Calculated properties

formula; system; method; remark; result
m-HfO₂; (Nᵢ–S_O) defect complex; r²SCAN; "S_O–N_i(-3) may not be converged; S_O–N_i can rearrange into a lower defect; N_i(-3) can rearrange into a lower defect; the host may rearrange around N_i(-3); N_i can rearrange into a lower defect; a level of S_O–N_i may be missing"; association energy for (S_O-Nᵢ)⁻³ formed from S_O⁰ + Nᵢ⁻³ (isolated defects minus complex) 0.42 eV
monoclinic ZrO₂; (Ca_Zr–Al_Zr) defect complex; r²SCAN; "the host may rearrange around Al_Zr–Ca_Zr(+1); a lower state of Al_Zr–Ca_Zr(+1) may be missing; the host may rearrange around Al_Zr(+1); the host may rearrange around Ca_Zr(0)"; association energy for (Al_Zr-Ca_Zr)⁺¹ formed from Al_Zr⁺¹ + Ca_Zr⁰ (isolated defects minus complex) 0.77 eV